Simulation summary

| crystal | system | functional | remark | result |
|---|---|---|---|---|
| amorphous oxide with a metal composition of In:Ga:Zn = 1:4:1 | O atom (bonded to 3 In; 3.41 Å from the defect) at interstitial H (charge +1; as a hydroxyl; nearest metals Zn at 2.4 Å, Ga at 2.5 Å, Ga at 2.5 Å, In at 2.7 Å and In at 2.8 Å) | HSE06 on r²SCAN geometries | such values missed their lab check; a learned potential made the glass | electric quadrupole coupling constant C_Q of the O-17 nucleus 4.51 MHz |
| a-In-Zn-O (cation ratio In:Zn = 1:1) | O atom (bonded to 4 In; 3.37 Å from the defect) at interstitial H (charge -1; as a hydroxyl; nearest metals In at 2.6 Å, Zn at 2.6 Å, In at 2.6 Å, In at 2.9 Å and Zn at 2.9 Å) | LAK on r²SCAN geometries | such values missed their lab check; a learned potential made the glass; metals trap two of the electrons, and in HSE06 such forms are almost never as stable as charge +1; includes a lasting rearrangement of the glass | electric quadrupole coupling constant C_Q of the O-17 nucleus 1.84 MHz |
| amorphous oxide with a metal composition of In:Ga:Zn = 2:1:2 | O atom (bonded to 2 In and 1 Zn; to 3 In and 1 Zn without the defect; 3.62 Å from the defect) at an O vacancy (charge 0; the missing O was bonded to 2 In and 2 Ga; nearest metals In at 1.9 Å, Ga at 2.1 Å, Ga at 2.2 Å, In at 2.4 Å and Zn at 2.9 Å) | LAK on r²SCAN geometries | such values missed their lab check; a learned potential made the glass; it may ionize in a larger cell | electric quadrupole coupling constant C_Q of the O-17 nucleus 4.63 MHz |
| amorphous In-Ga-Zn oxide (In:Ga:Zn = 10:1:1) | O atom (bonded to 4 In; 3.68 Å from the defect) at an O vacancy (charge +2; the missing O was bonded to 4 In; nearest metals In at 2.1 Å, In at 2.4 Å, In at 2.4 Å, In at 2.7 Å and In at 3.6 Å) | LAK on r²SCAN geometries | such values missed their lab check; a learned potential made the glass | electric quadrupole coupling constant C_Q of the O-17 nucleus 2.02 MHz |
| amorphous InGaZnO4 quenched at 3 K/ps | O atom (bonded to 1 In and 2 Ga; 2.62 Å from the defect) at an O vacancy with one H 2.9 Å away (charge -1; as H on metal; the missing O was bonded to 3 In; the metals nearest to the vacant site are In at 1.9 Å, In at 1.9 Å, In at 2.0 Å, Zn at 2.9 Å and Ga at 3.5 Å) | LAK on r²SCAN geometries | such values missed their lab check; a learned potential made the glass; metals trap two of the electrons, and in HSE06 such forms are almost never as stable as charge +1; includes a lasting rearrangement of the glass | electric quadrupole coupling constant C_Q of the O-17 nucleus 4.86 MHz |
| amorphous oxide with a metal composition of In:Ga:Zn = 2:1:3 | O atom (bonded to 2 In, 1 Ga and 1 Zn; 3.06 Å from the defect) at interstitial H (charge -1; as H on metal; nearest metals In at 1.9 Å, In at 2.0 Å, In at 3.0 Å, Zn at 3.5 Å and Zn at 3.6 Å) | LAK on r²SCAN geometries | such values missed their lab check; a learned potential made the glass; usually not the lowest form at this charge; includes a lasting rearrangement of the glass | electric quadrupole coupling constant C_Q of the O-17 nucleus -2.41 MHz |
| a-In-Zn-O (cation ratio In:Zn = 1:3) | O atom (bonded to 3 In and 1 Zn; 3.01 Å from the defect) at an O vacancy (charge 0; the missing O was bonded to 2 In and 1 Zn; nearest metals In at 2.0 Å, In at 2.1 Å, Zn at 2.6 Å, Zn at 2.8 Å and Zn at 3.4 Å) | HSE06 on r²SCAN geometries | such values missed their lab check; a learned potential made the glass; it may ionize in a larger cell | electric quadrupole coupling constant C_Q of the O-17 nucleus -1.70 MHz |
| amorphous oxide with a metal composition of In:Ga:Zn = 3:1:1 | O atom (bonded to 3 In; 3.62 Å from the defect) at interstitial H (charge +1; as a hydroxyl; nearest metals In at 2.4 Å, Zn at 2.5 Å, Zn at 2.6 Å, In at 2.6 Å and In at 2.6 Å) | r²SCAN | such values missed their lab check; a learned potential made the glass | electric quadrupole coupling constant C_Q of the O-17 nucleus 3.56 MHz; electric-field-gradient (EFG) asymmetry η 0.84 |